Computed values

subsurface F_i in Cu(110) (most stable subsurface site at depths of 2.15 to 4.3 Å, 1.8 F per nm²) was studied in rev-vdW-DF2 (remark: this method missed its lab check on pure metals; a whole plane shifted sideways, so it may depend on the slab's size; metastable, as a structure with a displaced host atom lies lower), where its absorption energy (F taken from gaseous HF minus ½ H2, negative if exothermic) equals 2.66 eV. S at a subsurface interstitial site of the Ni/Si-terminated NiSi(010) surface (lattice setting b < a < c, 1.7 × 10¹⁴ S atoms/cm², most stable site at depth 2.15–4.3 Å) was studied in rev-vdW-DF2 (remark: this method missed its lab check on pure metals; metastable, as a structure with a displaced host atom lies over 1 eV lower), where its absorption energy (S taken from gaseous H2S minus H2, negative if exothermic) equals 3.12 eV and its energy relative to S on the surface equals 5.03 eV.